Within r²SCAN, Cd3Hg2S3Se2(100) (#5) (14.1-Å-thick slab) is found to have a surface energy γ of 0.5 J/m².